First-principles data

H2PO4⁻-induced splitting of Si(OSiH3)2(OH)-OH (SiO2 model cluster) at its Si–O bond under aqueous conditions, 3 additional explicit water molecules, 1 M etchant, associative mechanism / ωB97M-V/C-PCM//B3LYP-D4 (remark: this method missed its lab check) / product-complex free energy at 25 °C, referenced to the free reactants 5.0 kJ/mol
Si–Si scission by aqueous N(CH3)4⁺/OH⁻ in SiH2(OH)-SiH3 (Si cluster model), with 3 extra water molecules treated explicitly, 1 mol L⁻¹ preassembled etchant, via an associative pathway / ωB97M-V/C-PCM//B3LYP-D4 (remark: this method missed its lab check) / product-complex free energy at 25 °C, referenced to the free reactants -119.3 kJ/mol
hydrolysis of the Si-P bond of Si(OH)3-PH2 (a cluster model of phosphorus-doped silicon) in aqueous solution, microsolvated by 3 additional waters, in pure water, associative channel / r2SCAN-D4/SMD//B3LYP-D4 (remark: this method missed its lab check) / product-complex free energy at 25 °C, referenced to the free reactants -71.3 kJ/mol
Si-O hydrolysis step in acidic wet etching of SiO2 (modeled by the Si(OSiH3)F2-OSiH3 cluster) with aqueous H3O⁺, 4 additional explicit water molecules, 1 M etchant, associative mechanism / r2SCAN-D4/SMD//B3LYP-D4 (remark: this method missed its lab check; probably too high, as the hydronium must stay beside the bond) / product-complex free energy at 25 °C, referenced to the free reactants 39.4 kJ/mol
aqueous cleavage of the Si-P bond of Si(OH)3-PH2 (a cluster model of phosphorus-doped silicon) by F⁻, 3 additional explicit water molecules, 1 M etchant, associative mechanism / ωB97M-V/SMD//B3LYP-D4 (remark: this method missed its lab check) / product-complex free energy at 25 °C, referenced to the free reactants -52.9 kJ/mol
aqueous cleavage of the Si-N bond of Si(NHSiH3)2(OH)-NHSiH3 (a cluster model of silicon nitride) by the HO2⁻ anion with its O-O bond intact, 3 additional explicit water molecules, 1 M etchant, associative mechanism / LC-ωPBE-D3(BJ)/SMD//B3LYP-D4 (remark: this method missed its lab check) / product-complex free energy at 25 °C, referenced to the free reactants -8.7 kJ/mol
reaction of H3PO4 with Si(OSiH3)(OH)2–OSiH3 (model compound for SiO2) that cleaves the Si–O linkage in aqueous solution, 6 additional explicit water molecules, 1 M etchant, associative mechanism / ωB97M-V/SMD//B3LYP-D4 (remark: this method missed its lab check) / product-complex free energy at 25 °C, referenced to the free reactants 30.9 kJ/mol
the aqueous cleavage of the Si-O bond of Si(OH)2F-OH by H2F3⁻, 3 further explicit waters, etchant at 1 mol/L, associative path / ωB97M-V/SMD//B3LYP-D4 (remark: this method missed its lab check) / product-complex free energy at 25 °C, referenced to the free reactants -20.5 kJ/mol
the aqueous cleavage of the Si-Si bond of SiF3-SiF3 (a cluster model of silicon) by OH⁻, 3 further explicit waters, etchant at 1 mol/L, associative path / LC-ωPBE-D3(BJ)/SMD//B3LYP-D4 (remark: this method missed its lab check) / product-complex free energy at 25 °C, referenced to the free reactants -202.7 kJ/mol
the aqueous cleavage of the Si-Si bond of Si(OH)3-SiH2F (a cluster model of silicon) by OH⁻, 3 further explicit waters, etchant at 1 mol/L, associative path / r2SCAN-D4/SMD//B3LYP-D4 (remark: this method missed its lab check) / product-complex free energy at 25 °C, referenced to the free reactants -132.6 kJ/mol
HF2⁻-induced splitting of SiF3-OSiH3 (SiO2 model cluster) at its Si–O bond under aqueous conditions, 4 additional explicit water molecules, 1 M etchant, associative mechanism / ωB97M-V/SMD//B3LYP-D4 (remark: this method missed its lab check) / product-complex free energy at 25 °C, referenced to the free reactants -45.9 kJ/mol
scission of the germanium–oxygen bond in Ge(OH)3-OSiH3 (a molecular model for the oxide of SiGe) by HF in water, 6 additional explicit water molecules, 1 M etchant, associative mechanism / ωB97M-V/C-PCM//B3LYP-D4 (remark: this method missed its lab check) / product-complex free energy at 25 °C, referenced to the free reactants 24.8 kJ/mol
the aqueous cleavage of the Si-O bond of Si(OSiH3)2F-OSiH3 (a cluster model of SiO2) by H3PO4 with H3O⁺, 3 further explicit waters, etchant at 1 mol/L, its parts already together, associative path / ωB97M-V/SMD//B3LYP-D4 (remark: this method missed its lab check) / product-complex free energy at 25 °C, referenced to the free reactants 44.0 kJ/mol
Si–Si bond scission by OH⁻ in water for the silicon model cluster SiH(SiH3)2–SiH3, 2 additional explicit water molecules, 1 M etchant, associative mechanism / LC-ωPBE-D3(BJ)/SMD//B3LYP-D4 (remark: this method missed its lab check) / product-complex free energy at 25 °C, referenced to the free reactants -48.8 kJ/mol
reaction of HF with WO2(OH)–OWO2OH (model compound for WO3) that cleaves the W–O linkage in aqueous solution, pathway with the entering group first bound to the metal, at 1 M etchant with 3 more explicit waters / ωB97M-V/C-PCM//B3LYP-D4 (remark: this method missed its lab check; includes the metal's uptake of water; the metal may hold too few waters; forms with a further bridge, which can be much lower, were left out) / product-complex free energy at 25 °C, referenced to the free reactants -62.2 kJ/mol
Si–N bond cleavage in Si(CH2SiH3)(OH)2-NHSiH3 (SiCN cluster model) by OH⁻ and N(CH3)4⁺ in aqueous solution, with 3 extra water molecules treated explicitly, 1 mol L⁻¹ preassembled etchant, via an associative pathway / r2SCAN-D4/SMD//B3LYP-D4 (remark: this method missed its lab check) / product-complex free energy at 25 °C, referenced to the free reactants -42.8 kJ/mol
reaction of H3PO4 with the indium silicate model compound In(OH)2(H2O)-OSi(OH)3 to break the In–O bond under aqueous conditions, pathway with the entering group first bound to the metal, at 1 M etchant with 3 more explicit waters / r2SCAN-D4/SMD//B3LYP-D4 (remark: this method missed its lab check; includes the metal's uptake of water; the metal may hold too few waters; forms with a further bridge, which can be much lower, were left out) / product-complex free energy at 25 °C, referenced to the free reactants -86.9 kJ/mol
Si–H bond cleavage in Si(OH)3-H via acid hydrolysis with H3O⁺ in water, 3 additional explicit water molecules, 1 M etchant, associative mechanism / LC-ωPBE-D3(BJ)/SMD//B3LYP-D4 (remark: this method missed its lab check; a structure keeps a stray imaginary mode; probably too high, as the hydronium must stay beside the bond) / product-complex free energy at 25 °C, referenced to the free reactants -35.0 kJ/mol
the aqueous cleavage of the Ge-Si bond of Ge(SiH3)(OH)F-SiH3 (a cluster model of SiGe) by OH⁻, 3 further explicit waters, etchant at 1 mol/L, associative path / ωB97M-V/SMD//B3LYP-D4 (remark: this method missed its lab check) / product-complex free energy at 25 °C, referenced to the free reactants -53.7 kJ/mol